Computed values

## amorphous MoO3 with 4.1 OH per nm² (a model of molybdenum's native oxide) versus amorphous Si3N4 with 4.3 NH2 and 4.3 NH per nm², initial uptake of bis(acetylacetonato)dioxomolybdenum with no inhibitor, precursor at 10 Pa
transition-state theory on rev-vdW-DF2//r²SCAN+rVV10 (no better than guessing on published processes) results
remark: this method missed its lab check on sticking probabilities; first steps on ideal surfaces, not a film's selectivity; one patch of a glass that a learned potential made; the limits are for a further step that takes 1 s or no time; the slab has a lower form; this approach missed its lab check on selectivity; uptake on Si3N4 may be too low; uptake on oxidised Mo is rough
lower limit of the base-10 logarithm of the rate of uptake on oxidised Mo relative to that on Si3N4 at 150 °C: -6.9
lower limit of the base-10 logarithm of the rate of uptake on oxidised Mo relative to that on Si3N4 at 250 °C: -5.8
lower limit of the base-10 logarithm of the rate of uptake on oxidised Mo relative to that on Si3N4 at 350 °C: -5.1
upper limit of lg(R_Mo,ox/R_Si3N4) at T = 150 °C: 3.0
upper limit of lg(R_Mo,ox/R_Si3N4) at T = 250 °C: -0.3
upper limit of lg(R_Mo,ox/R_Si3N4) at T = 350 °C: -0.4